Computed values

La2CoZrO6 (Fm-3m) by MACE-MPA-0 (machine-learned potential) (remark: not the ground state; without LO-TO splitting) -> ω_max(Γ) 702 1/cm
TiSi (Cmmm) by PET-OMAD-S (machine-learned potential) (remark: without LO-TO splitting) -> ω_max(Γ) 367 1/cm
Ru3Te5Se (Cm) by PET-OMat-S (machine-learned potential) (remark: without LO-TO splitting) -> ω_max(Γ) 236 1/cm
ThCu2Ge2 (I4/mmm) by PBEsol (remark: without LO-TO splitting) -> ω_max(Γ) 252 1/cm